Computed values

InGaZnO$_4$ with an amorphous structure, O atom (of a hydroxyl; neighbours Ga at 1.94 Å (which has 5 O), Zn at 2.25 Å (5 O), In at 2.39 Å (5 O); H at 0.969 Å; 0.97 Å from the defect) at an O vacancy holding two H (charge +2; as one H on metal and a hydroxyl; the missing O was bonded to 3 In and 1 Zn; nearest metals In at 2.0 Å, In at 2.3 Å, In at 2.4 Å, Zn at 2.4 Å and Zn at 3.0 Å) by HSE06 ΔSCF on r2SCAN geometries (remark: a learned potential made the glass; without the cell's charged background, about 0.2 eV higher per unit of positive charge) → core-level O 1s binding-energy shift (relative to its element's mean in the defect-free film) 1.91 eV
nitrided SiO$_2$/Si(001), O atom (bonded to 2 Si at 1.62 to 1.66 Å with an angle of 144°; 3.2 Å from the defect's centre; 1.7 Å into the amorphous SiO2 from the interface) at a Si dangling bond (backed by three Si, a model of the Pb1 centre) (charge -1; 0.3 Å into the Si from the interface) in a stack by PBEsol ΔSCF on HSE06 geometries (remark: atoms' shifts narrowly missed their lab check; one small model of the interface) → core-level O 1s binding-energy shift (relative to the mean line inside the amorphous SiO2 without the defect) -1.23 eV, initial-state part of the O 1s shift (relative to the mean line inside the amorphous SiO2 without the defect) -0.59 eV, final-state (screening) part of the O 1s shift (relative to the mean line inside the amorphous SiO2 without the defect) -0.64 eV
α-cristobalite SiO2(101) with 2.4 OSiMe3 and 2.4 OH per nm², O atom (in CH2O2; bonded to C, and to Si of the surface; accepting an H bond from O) of reacted HCOOH (turned into C2H5O2 (with CH3 from the slab, on Si)), coverage 0.61 per nm² by HSE06 ΔSCF on r2SCAN+rVV10 geometries (remark: not checked against measurements; one of several forms of this termination; other products may be lower) → core-level O 1s binding-energy shift (relative to O bonded to C in gaseous HCOOH) -1.89 eV
amorphous Al$_2$O$_3$ film on amorphous SiO$_2$, O atom (bonded to 3 Al at 1.76 to 1.92 Å; 2.5 Å from the defect's centre; 3.7 Å into the amorphous Al2O3 from the interface) at interstitial H (charge -1; 5.4 Å into the amorphous Al2O3 from the interface) in a stack by PBEsol ΔSCF on HSE06 geometries (remark: atoms' shifts narrowly missed their lab check; one small model of the interface; includes a wider rearrangement of the stack; atoms move off their sites) → core-level O 1s binding-energy shift (relative to the same atom without the defect) -1.30 eV, initial-state part of the O 1s shift (relative to the same atom without the defect) -1.28 eV, final-state (screening) part of the O 1s shift (relative to the same atom without the defect) -0.02 eV
Ir(111), with a quarter layer of O in fcc hollows (2×2), O atom (in OH; bonded to H, and to Ir of the surface; accepting an H bond from O) of reacted H2O2 (split into 2 × OH (on Ir)), coverage 0.98 per nm² by PBEsol ΔSCF on r2SCAN+rVV10 geometries (remark: not checked against measurements; other products may be lower) → core-level O 1s binding-energy shift (relative to O bonded to H and O in gaseous H2O2, after adding the adsorbate-free surface's work function) -4.90 eV
orthorhombic Hf$_{0.5}$Zr$_{0.5}$O$_2$ thin film between (111)-oriented TiN electrodes, with 5.6 additional oxygen atoms per square nanometer, O atom (bonded to 1 Hf at 2.04 Å and 3 Ti at 2.13 to 2.14 Å; 1.2 Å outside the electrode's outer plane that the polarization points towards) in a stack by PBEsol ΔSCF on r2SCAN geometries (remark: atoms' shifts narrowly missed their lab check; one small model of the interface; the oxide has a head-to-head domain wall; the shift's zero is unsure by a few tenths of an eV) → core-level O 1s binding-energy shift (relative to the mean line 3 to 5.5 Å from the metal in the orthorhombic Hf0.5Zr0.5O2) -0.36 eV, initial-state part of the O 1s shift (relative to the mean line 3 to 5.5 Å from the metal in the orthorhombic Hf0.5Zr0.5O2) 0.03 eV, final-state (screening) part of the O 1s shift (relative to the mean line 3 to 5.5 Å from the metal in the orthorhombic Hf0.5Zr0.5O2) -0.39 eV
amorphous InGaZnO_x (In/Ga/Zn molar ratio 5/1/6), O atom (neighbours Zn at 1.94 Å (which has 3 O), In at 2.09 Å (6 O), In at 2.16 Å (6 O); 3.1 Å from the defect) at an O vacancy (charge 0; the missing O was bonded to 1 In, 1 Ga and 1 Zn; nearest metals Zn at 1.5 Å, Ga at 1.7 Å, In at 2.7 Å, Zn at 3.2 Å and Zn at 3.4 Å) by r2SCAN ΔSCF (remark: not checked against measurements; a learned potential made the glass; it may ionize in a larger cell) → core-level O 1s binding-energy shift (relative to its element's mean in the defect-free film) -1.26 eV
B1 magnesia, Vac$_{\mathrm{O}}$, charge +2, atom: O with 6 Mg at 2.06 to 2.19 Å, 2.9 Å from the defect by r2SCAN ΔSCF (remark: such values missed their lab check) → core-level O 1s binding-energy shift (relative to the perfect crystal) 0.88 eV, initial-state part of the O 1s shift (relative to the perfect crystal) 1.01 eV, final-state (screening) part of the O 1s shift (relative to the perfect crystal) -0.13 eV